Simulation summary

PBEsol on rescaled r2SCAN geometries run on TiN (titanium nitride) (space group Fm3̄m, no. 225), unsupported (100) film with a thickness of 1.06 nm, made, slab of 5 atomic layers, ordered O adlayer (5.6 atoms/nm²) on the top surface (remark: partly reconstructed from the ideal cut) finished: density of states at the Fermi energy per conductor atom = 0.373 states/(eV atom)